## tungsten disilicide (WSi2) (I4/mmm), C11b structure, in compression along [001], other stresses relaxed
r2SCAN results
lateral strain ε_lat parallel to [100] at 12% axial shortening: 2.5 %
lateral strain ε_lat parallel to [100] at 14% axial shortening: 3.3 %
lateral strain ε_lat parallel to [100] at 16% axial shortening: 4.5 %

## Mo (Im-3m), in tension along [110], other stresses relaxed
r2SCAN results
transverse strain perpendicular to the loading direction and to [001] at 1% tensile strain: -0.5 %
transverse strain perpendicular to the loading direction and to [001] at 2.5% tensile strain: -1.1 %
transverse strain perpendicular to the loading direction and to [001] at 5% tensile strain: -2.0 %
transverse strain perpendicular to the loading direction and to [001] at 7.5% tensile strain: -2.9 %
transverse strain perpendicular to the loading direction and to [001] at 10% tensile strain: -3.7 %
transverse strain perpendicular to the loading direction and to [001] at 12.5% tensile strain: -4.4 %

## gallium arsenide (GaAs) (F-43m), ordered Si-for-Ga substitution (1 per 8 Ga sites), neutral Ga7SiAs8 cell of symmetry F-43m, in tension along [111], other stresses relaxed
r2SCAN results
transverse strain along [1-10] at 15% tensile strain: -2.1 %
transverse strain along [1-10] at 17.5% tensile strain: -2.2 %
transverse strain along [1-10] at 18.8% tensile strain: -2.2 %
transverse strain along [1-10] at 20% tensile strain: -2.2 %

## rhodium (Rh) (Fm-3m), in compression along [111], other stresses relaxed
r2SCAN results
remark: run without spin, though a magnetic state lies lower at the highest stress
lateral strain ε_lat normal to the plane containing the load axis and [1-10] at 0.8% longitudinal compressive strain: 0.2 %
lateral strain ε_lat normal to the plane containing the load axis and [1-10] at 2% longitudinal compressive strain: 0.5 %
lateral strain ε_lat normal to the plane containing the load axis and [1-10] at 4% longitudinal compressive strain: 1.0 %
lateral strain ε_lat normal to the plane containing the load axis and [1-10] at 6% longitudinal compressive strain: 1.6 %
lateral strain ε_lat normal to the plane containing the load axis and [1-10] at 8% longitudinal compressive strain: 2.4 %
lateral strain ε_lat normal to the plane containing the load axis and [1-10] at 10% longitudinal compressive strain: 3.4 %

## TaN (P-6m2), WC-type structure, under a constant hydrostatic pressure of 8 GPa, in tension along [0001], other stresses relaxed, stress and strain counted from the hydrostatic state
r2SCAN results
remark: past the first instability in r2SCAN
transverse strain perpendicular to the loading direction and to [2-1-10] at 17.5% tensile strain: -2.0 %
transverse strain perpendicular to the loading direction and to [2-1-10] at 20% tensile strain: -2.1 %
transverse strain perpendicular to the loading direction and to [2-1-10] at 22.5% tensile strain: -2.2 %
transverse strain perpendicular to the loading direction and to [2-1-10] at 25% tensile strain: -2.2 %
transverse strain perpendicular to the loading direction and to [2-1-10] at 27.5% tensile strain: -2.3 %
transverse strain perpendicular to the loading direction and to [2-1-10] at 30% tensile strain: -2.3 %

## MoSi2 (I4/mmm), C11b structure, under a constant hydrostatic tension of 2 GPa, in tension along [100], other stresses relaxed, stress and strain counted from the hydrostatic state
r2SCAN results
transverse strain perpendicular to the loading direction and to [010] at 1% tensile strain: -0.1 %
transverse strain perpendicular to the loading direction and to [010] at 2.5% tensile strain: -0.3 %
transverse strain perpendicular to the loading direction and to [010] at 5% tensile strain: -0.6 %
transverse strain perpendicular to the loading direction and to [010] at 7.5% tensile strain: -0.8 %
transverse strain perpendicular to the loading direction and to [010] at 10% tensile strain: -1.1 %
transverse strain perpendicular to the loading direction and to [010] at 12.5% tensile strain: -1.3 %

## iridium (Ir) (Fm-3m), under a constant hydrostatic tension of 2 GPa, in tension along [111], other stresses relaxed, stress and strain counted from the hydrostatic state
r2SCAN results
remark: past the first instability in r2SCAN
transverse strain along [1-10] at 7.5% tensile strain: -1.2 %
transverse strain along [1-10] at 10% tensile strain: -1.5 %
transverse strain along [1-10] at 12.5% tensile strain: -1.8 %
transverse strain along [1-10] at 15% tensile strain: -2.2 %
transverse strain along [1-10] at 17.5% tensile strain: -2.5 %
transverse strain along [1-10] at 20% tensile strain: -2.8 %

## ruthenium (Ru) (P63/mmc), under a constant hydrostatic tension of 2 GPa, in tension along [0001], other stresses relaxed, stress and strain counted from the hydrostatic state
r2SCAN results
transverse strain perpendicular to the loading direction and to [2-1-10] at 1% tensile strain: -0.2 %
transverse strain perpendicular to the loading direction and to [2-1-10] at 2.5% tensile strain: -0.5 %
transverse strain perpendicular to the loading direction and to [2-1-10] at 5% tensile strain: -1.0 %

## LiTaO3 (R3c), LiNbO3-type structure, in tension along [10-10], other stresses relaxed
r2SCAN results
transverse strain perpendicular to the loading direction and to [-12-10] at 1% tensile strain: -0.2 %
transverse strain perpendicular to the loading direction and to [-12-10] at 2.5% tensile strain: -0.6 %
transverse strain perpendicular to the loading direction and to [-12-10] at 5% tensile strain: -1.1 %
transverse strain perpendicular to the loading direction and to [-12-10] at 7.5% tensile strain: -1.5 %
transverse strain perpendicular to the loading direction and to [-12-10] at 8.8% tensile strain: -1.6 %
transverse strain perpendicular to the loading direction and to [-12-10] at 9.5% tensile strain: -1.6 %

## aluminum nitride (AlN) (P63mc), ordered Sn-for-Al substitution (1 per 8 Al sites), wurtzite structure, neutral Al7SnN8 cell of symmetry P3m1, in tension along [0001], other stresses relaxed
r2SCAN results
remark: run without spin, though a magnetic state lies lower at the highest stress
transverse strain perpendicular to the loading direction and to [2-1-10] at 11.9% tensile strain: -1.6 %
transverse strain perpendicular to the loading direction and to [2-1-10] at 12.5% tensile strain: -1.6 %

## tungsten (W) (Im-3m), in tension along [110], other stresses relaxed
r2SCAN results
transverse strain perpendicular to the loading direction and to [001] at 15% tensile strain: -3.4 %
transverse strain perpendicular to the loading direction and to [001] at 17.5% tensile strain: -3.5 %
transverse strain perpendicular to the loading direction and to [001] at 20% tensile strain: -3.6 %

## C (Fd-3m), in compression along [100], other stresses relaxed
r2SCAN results
lateral strain ε_lat parallel to [010] at 12% axial shortening: 2.1 %
lateral strain ε_lat parallel to [010] at 14% axial shortening: 2.7 %
lateral strain ε_lat parallel to [010] at 16% axial shortening: 3.3 %
lateral strain ε_lat parallel to [010] at 18% axial shortening: 4.2 %
lateral strain ε_lat parallel to [010] at 20% axial shortening: 5.1 %
lateral strain ε_lat parallel to [010] at 22% axial shortening: 6.1 %